Computed values

1. tetragonal WSi2 (tungsten disilicide) (I4/mmm), W_Si antisite paired with an Si interstitial, lowest such form found: RPBE + dilute-defect thermodynamics with r2SCAN vibrations (remark: not checked against measurements; may not be converged with the cell's size) lg c_d at thermal equilibrium, 400 °C, stoichiometric material, c_d per lattice site -61.2, log10 of the equilibrium defect concentration per lattice site at 400 °C with 0.2 at.% excess Si -71.3, log10 of the equilibrium defect concentration per lattice site at 400 °C with 0.2 at.% excess W -42.5